Computed values

RPBE on r²SCAN geometries predicts that La migration by the vacancy mechanism in WC [P-6m2] (on W's site, paired with a vacancy of W) (remark: not checked against measurements; activation energies built on it missed their lab check) has a migration barrier (within the (001) plane) of 5.00 eV, a upper bound on the migration barrier (in all three dimensions) of 5.00 eV and a top of the highest hop in which the guest moves (above the lowest guest-vacancy pair) of 1.33 eV.